zinc-blende Ge0.5Si0.5 (F-43m, No. 216), Cd dopant on a Si site, ordered approximant, net defect charge -2 e / PBEsol (partly with r²SCAN force constants) + T-matrix (remark: not checked against measurements; the real, disordered material conducts heat much less well) / lowest resonance frequency of phonon scattering from scattering phase shifts, sharp and broad resonances alike: 1.6 THz
an O vacancy with added 2 F near the interface of amorphous SiO2 on amorphous InGaZnO4, 0.3 Å into the amorphous SiO2 from interface 1 / DFT-HSE06 (remark: one site in one model; a nearby site is lower; a lower state of another sort isn't counted; its depth differs with its charge; not checked against measurements) / total binding energy with respect to 2 isolated F atoms (positive = stable), Fermi level at the middle of the a-InGaZnO4 band gap: 6.84 eV / passivation energy gain relative to 2 free F atoms (positive = bound), for the Fermi level at EC in a-InGaZnO4: 9.47 eV
perovskite (CaTiO3)_8 cell with 1 H inserted interstitially and In occupying 1 of the Ti positions, lowest in energy of the arrangements tried, cell shape and volume relaxed, space group P1 / DD-PBE0 on r²SCAN+rVV10 geometries (remark: not checked against measurements) / computed band gap Eg: 4.02 eV
aqueous [As(C2O4)(OH)2]⁻, seesaw, singlet, ligand bound by 2 carboxyl O; ligand, in any protonation state: oxalate / B3LYP-D4/C-PCM with 12 explicit outer waters / ⟨r(As–O_carboxyl)⟩: 2.292 Å / average arsenic–hydroxide bond distance: 1.796 Å / number of hydrogen bonds donated to outer-sphere water molecules: 2 / number of hydrogen bonds accepted from outer-sphere water molecules: 7
a-In-Ga-O (cation ratio In:Ga = 2:1), O atom (bonded to 1 In and 2 Ga; 3.37 Å from the defect) at an O vacancy (charge +2; the missing O was bonded to 2 In and 2 Ga; nearest metals In at 2.1 Å, Ga at 2.2 Å, In at 2.2 Å, Ga at 2.5 Å and Ga at 3.7 Å) / HSE06 on r²SCAN geometries (remark: such values missed their lab check; a learned potential made the glass) / C_Q(¹⁷O): 3.15 MHz
Si dangling bond (backed by three N) after O addition, near the interface of Si3N4 on the polar faces of Al0.25Ga0.75N, interface 2, Al0.25Ga0.75N (000-1) (N face)/amorphous Si3N4, d = 1.0 Å into the Si3N4 / DFT-HSE06 (remark: one site in one model; shallow levels aren't counted; a lower structure may be missing; the passivant also bonds to other atoms; its rebonding leaves an atom further out short of a bond) / preferred charge state in the p-type limit (Fermi level at the Al0.25Ga0.75N VBM): 1 e / lowest-energy charge state with the Fermi level at the Al0.25Ga0.75N CBM: -1 e
Al(CH3)3* → Al(CH3)2* + CH3* on Al3Ta(110) with Al termination and a CH3O precoverage of 8.6 per nm², slab area 1.4 × 10⁻¹⁴ cm² per cell / optB88-vdW//rev-vdW-DF2 (remark: the same calculation in rev-vdW-DF2 missed its lab check on clean surfaces' barriers; the layer has a lower arrangement that the search missed; the saddle has no imaginary mode on a rigid slab; the surface itself rearranges; the layer rearranges into a higher form than its reference, and a lower one may exist; getting through the layer probably has a higher barrier) / transition-state energy relative to the gas-phase reactant: 1.31 eV
amorphous In-Zn oxide (In:Zn = 1:3), H atom (neighbours Zn at 1.64 Å (which has 3 O), In at 2.07 Å (5 O); nearest O at 2.49 and 2.58 Å) at an O vacancy holding one H (charge -1; as H on metal; the missing O was bonded to 2 In and 2 Zn; nearest metals Zn at 1.9 Å, In at 1.9 Å, Zn at 2.1 Å, In at 2.4 Å and Zn at 2.7 Å) / HSE06 on r²SCAN geometries (remark: such values missed their lab check, which had only other elements; a learned potential made the glass; it may ionize in a larger cell; metals trap two of the electrons, and in HSE06 such forms are almost never as stable as charge +1) / electric quadrupole coupling constant C_Q of the ²H nucleus: 0.070 MHz / electric field gradient asymmetry parameter: 0.07
bare monoclinic HfO2 (-111) slab, band of the rock of CH3 bonded to Si (the 3rd highest in wavenumber of 3 such; one mode per cell) at the reacting site after the step SiMe3(NMe2) → SiMe3* + NMe2*, computational cell 1.3 nm² in area / DFT-PBEsol (remark: not checked against measurements; the product may have lower forms) / infrared intensity I⊥ (per cell, field perpendicular to the surface plane): 0.2 km/mol
the gas-phase dissociation ZrH(vinyl)3⁻ (rearranged) → Zr(vinyl)3 + H⁻ / ωB97M-V//ωB97X-D3(BJ) (remark: not checked against measurements) / ΔE of dissociation at 0 K: 2.67 eV
a-In-Zn-O (cation ratio In:Zn = 1:5), O atom (bonded to 4 Zn; 3.73 Å from the defect) at interstitial H (charge -1; as a hydroxyl; nearest metals Zn at 2.5 Å, Zn at 2.5 Å, Zn at 2.5 Å, Zn at 2.6 Å and Zn at 3.1 Å) / LAK on r²SCAN geometries (remark: such values missed their lab check; a learned potential made the glass; it may ionize in a larger cell; metals trap two of the electrons, and in HSE06 such forms are almost never as stable as charge +1) / C_Q(¹⁷O): 2.96 MHz
GaN (space group P6_3mc) doped with 6.1×10²⁰ cm⁻³ of Hf replacing 1.39% of the Ga atoms, neutral dopants arranged periodically, fixed undoped r2SCAN cell, without spin-orbit interaction / LAK on r²SCAN geometries (remark: the same calculation in HSE06 missed its lab check) / Burstein–Moss shift of the undoped host at the same electron concentration in the rigid-band approximation: 1.049 eV / electron optical mass (pristine host, rigid-band model, same carrier concentration): 0.373 mₑ / unscreened plasma frequency ħω_p (rigid-band model of the undoped host, same electron density): 1.50 eV
zinc-blende GaP (F-43m, No. 216), pair made of a N dopant on a P site and the H interstitial, q = -1, C2v / HSE06 at r²SCAN's lattice (remark: the cell may be too small) / mean H–Ga distance over 2 neighbors of the defect H atom in a 64-site cell with one k-point: 1.785 Å / mean N–Ga distance over 2 neighbors of the defect N atom in a 64-site cell with one k-point: 1.992 Å
the aqueous cleavage of the Ge-H bond of GeH2(SiH3)-H (a cluster model of SiGe) by acid hydrolysis with H3O⁺, 3 further explicit waters, etchant at 1 mol/L, direct path with no adduct / ωB97M-V/C-PCM//B3LYP-D4 (remark: this method missed its lab check; ωB97M-V's barriers for Ge and SiGe are far above those from measured etch rates) / Δ‡G at 25 °C (greatest increase from the reactants or any preceding local minimum): 148.7 kJ mol⁻¹ / per-bond log10 TST rate (rate in s⁻¹) for 1 M etchant at T = 25 °C: -13.3
the reaction Si3H8* → SiH3SiH2SiH2* + H* on Ni/Si-terminated NiSi(111) precovered with 1.9 dmap per nm², 1.54 nm² cell, dmap: 1-dimethylamino-2-propoxide / harmonic transition-state theory on r²SCAN+rVV10//rev-vdW-DF2 (remark: the same calculation in rev-vdW-DF2 missed its lab check on clean surfaces' barriers; the layer rearranges into a lower form than its reference; the layer has a lower arrangement that the search missed; getting through the layer probably has a higher barrier; no saddle, as the path falls straight to the products) / log10 of the backward rate constant in site⁻¹ s⁻¹ at 300 °C and unit coverages: 1.5
a-SiC:H (42 at.% H, Si40C44H60), reaction Si-CH3 + HBr → Si-Br + CH4 of one molecule with one Si-CH3 bond, at one 1.89 Å bond picked as typical, with the attacked Si bonded to 3 C and 1 Si, and the leaving C to 3 H and 1 Si at angles of 107°, 107° and 119° to the bond / r²SCAN+rVV10 (remark: the glass is a bond-switching model) / zero-point energy correction to the pre-reaction complex energy (relative to the free gas and the empty glass): 0.03 eV / zero-point energy correction to the energy of reaction (from the gas-phase molecule and the empty glass, with the by-product released as free gas): 0.07 eV
reaction TaCl* → Ta* + Cl* on Si-terminated TaSi2(10-12) precovered with 15.7 Si per nm², slab area 1.53 × 10⁻¹⁴ cm² per cell / optB88-vdW//rev-vdW-DF2 (remark: the same calculation in rev-vdW-DF2 missed its lab check on clean surfaces' barriers; an adsorbed state may be short-lived; the layer has a lower arrangement that the search missed; the surface itself rearranges; the layer rearranges into a higher form than its reference, and a lower one may exist; the layer is metastable; only an estimate, as no saddle converged) / forward barrier Ea,fwd, referenced to the adsorbed reactant: 1.21 eV
inward diffusion of N at the Al-terminated Al3Ti(110) surface, 1.4 N atoms/nm², from its most stable site up to 2.15 Å deep to that 2.15 to 5 Å deep / r²SCAN+rVV10 + harmonic transition-state theory on rescaled rev-vdW-DF2 geometries and vibrations (remark: not checked against measurements) / decimal logarithm of the rate constant k in reciprocal seconds at 200 °C: -5.1 / decimal logarithm of the rate constant k in reciprocal seconds at 300 °C: -2.0 / decimal logarithm of the rate constant k in reciprocal seconds at 400 °C: 0.2
bare AlN(10-10), Cl atom (bonded to Cl) of intact adsorbed Cl2, coverage 1.08 per nm² / PBEsol ΔSCF on r²SCAN+rVV10 geometries (remark: its lab check passed, but had no case like this; at best metastable, as a reacted form is lower) / Cl 2p3/2 core ionization energy (relative to the vacuum level of the surface with no adsorbate, calibrated using one experimental peak): 202.39 eV
the reaction Ir(hfac)(CO)2* → Ir(hfac)(CO)* + CO* on Ir(111) precovered with 23.0 B per nm², 1.61 nm² cell, hfac: hexafluoroacetylacetonate / optB88-vdW//rev-vdW-DF2 (remark: the same calculation in rev-vdW-DF2 missed its lab check on clean surfaces' barriers; the layer has a lower arrangement that the search missed; the surface itself rearranges; the layer rearranges into a higher form than its reference, and a lower one may exist; the search may have missed a lower arrangement of the layer) / transition-state energy relative to the gas-phase reactant: -2.94 eV / difference in gas-referenced transition-state energy between the covered and clean surfaces (covered − clean): -0.40 eV
clean (110) facet of InP, etch step *PH + HF(g) → F (on 1 In) + *PH-H (HF splitting its H-F bond; once the site has reacted with 1 HF), simulation box with 1.47 nm² in-plane area / r²SCAN+rVV10 / length of the new phosphorus–hydrogen bond in the reaction product: 1.42 Å
a 5-atom Al cluster on bare RuO2(110), lowest form found, unreacted with the surface / r²SCAN+rVV10 (remark: this method missed its lab check; a larger cell may hold a lower, longer shape; rests on an intact structure that is metastable against reacting with the surface; the slab's magnetism may be an artefact; the flat form isn't level) / Eb/n relative to isolated adatoms (positive = attractive): 0.00 eV / single-atom removal energy, referenced to an isolated adatom on the surface: 0.13 eV / excess energy per atom relative to the bulk metal: -1.21 eV / binding energy per atom relative to free atoms (positive = bound): 4.95 eV / fragmentation energy, N → 3 + 2 atoms, both fragments adsorbed: -0.49 eV
freestanding (101)-oriented Hf0.5Zr0.5O2 thin film 8 cation layers thick, cut from the ferroelectric orthorhombic Pca2_1 phase, alternating hafnium and zirconium planes, polar direction c, 1 by 2 cell of area 74 Å² in which the positive face gains 1 OH⁻ and the negative face gains 1 H⁺ / one-shot HSE06 on r²SCAN+rVV10 orbitals and geometries (remark: not checked against measurements; includes the effect of the field from its faces' net charge; the bare film is only metastable) / energy of reaction of the pristine film with H2O, per charge pair formed on its faces (negative if exothermic): -3.359 eV
2H-WSe2 (P63/mmc) with 12.5% of the W atoms replaced by Re (2.0×10²¹ cm⁻³), bulk layered crystal, periodic neutral dopants, undoped r2SCAN+rVV10 lattice, site symmetry mm2, no SOC / LAK on r²SCAN+rVV10 geometries (remark: not checked against measurements; another form is close in energy, and other methods may prefer it; its carriers are neither clearly free nor bound; the conduction band edge is ill-defined) / shift upon doping of the lowest component of the split minority-spin CBM: -0.389 eV / spectral weight of the lowest minority-spin CBM-derived level: 44 % / energy of the second-lowest minority-spin CBM-derived level relative to the undoped CBM: 0.029 eV / spectral weight of the second-lowest minority-spin level derived from the conduction-band edge: 16 % / ΔE on doping of the third-lowest level into which the CB edge splits, minority spin: 0.330 eV / minority-spin spectral weight of the third-lowest split conduction-band-edge level: 33 %
layered hexagonal (held flat) Al0.75Sc0.25N with Mg on 8.33% of the cation sites and Ti on 8.33% of the cation sites, stress-free, one quasi-random Al28Sc12Ti4Mg4N48 cell / DFT-r2SCAN (remark: not checked against measurements) / unit-cell dimension a: 3.434 Å / c lattice parameter: 4.287 Å
amorphous InGaZnO4 of low density (5.24 g/cm³), O atom (bonded to 1 In and 2 Ga; 3.60 Å from the defect) at interstitial H (charge +1; as a hydroxyl; nearest metals Ga at 2.4 Å, In at 2.6 Å, Zn at 2.7 Å, Ga at 2.9 Å and Zn at 3.4 Å) / HSE06 on r²SCAN geometries (remark: such values missed their lab check; a learned potential made the glass) / C_Q(¹⁷O): 5.51 MHz
(111)-oriented silicon with hydrogen surface termination outside the reaction site, band of the Si-H stretch of SiH bonded to three Si (one mode per cell) at the reacting site after the step Si2H6(g) → Si2H5* + H* (at two neighbouring top atoms (bare Si and bare Si)), computational cell 1.2 nm² in area / DFT-PBEsol (remark: not checked against measurements; the product may have lower forms; rough, from few k-points) / in-plane IR intensity per cell (x + y): 1.3 km/mol
hydroxylated hexagonal-phase La2O3 (0001) (OH coverage = 10.0 nm⁻²), reaction O-H* + O-Zr(NEtMe)3* → (O)2Zr(NEtMe)2* + HNEtMe (later ligand exchange; following O-H* + Zr(NEtMe)4 → O-Zr(NEtMe)3* + HNEtMe; the grafted Zr is bonded to one O and one OH of the surface), slab model with a 1.20 nm² lateral cell / transition-state theory on HSE06-D3(BJ)//r²SCAN+rVV10 (remark: r2SCAN+rVV10 missed its lab check on barriers) / base-10 logarithm of the barrier-crossing rate constant in s⁻¹ at 100 °C: 10.5 / base-10 logarithm of the barrier-crossing rate constant in s⁻¹ at 200 °C: 11.0 / base-10 logarithm of the barrier-crossing rate constant in s⁻¹ at 300 °C: 11.3 / base-10 logarithm of the barrier-crossing rate constant in s⁻¹ at 400 °C: 11.5
MgZnSe2 (P-4m2), interstitial As, an ordered alloy / r²SCAN+rVV10 with HSE06 band edges (remark: a lower state may be missing; the guest may have taken a host atom's site) / highest stable charge state: 3 e
diamond(100)-(2×1) with H on both atoms of every dimer, one each, etch step (*C)2CH2 + H(g) → (*C)CH3 + *C• (H• breaking the C-C back bond; once the site has reacted with 1 H2), periodic surface cell, 1.01 nm² in area / r²SCAN+rVV10 / zero-point correction to the activation barrier from the adsorbed state: 0.05 eV / ZPE(TS) − ZPE(separated reactants): 0.07 eV / ΔZPE_ads (before reaction): 0.03 eV / change in zero-point energy from the separated reactants to the product: 0.25 eV
(110) CuCl, reaction Cu(CH3)* → Cu vacancy + Cu(CH3)(g) at a top Cu atom (originally bonded to 3 Cl), periodic surface cell, 1.60 nm² in area / HSE06-D3(BJ)//r²SCAN+rVV10 (remark: not checked against measurements; the whole slab distorted, so it may not be the real surface) / energy change on desorption of the etch product: 2.57 eV
a-In-Zn-O (cation ratio In:Zn = 1:1), Zn atom (bonded to 4 O at 1.90 to 2.03 Å) (the lower in coupling of 2 such), defect-free, melt-quenched sample 5 / HSE06 on r²SCAN geometries (remark: such values missed their lab check; a learned potential made the glass) / ⁶⁷Zn NMR quadrupolar coupling parameter C_Q: 18.5 MHz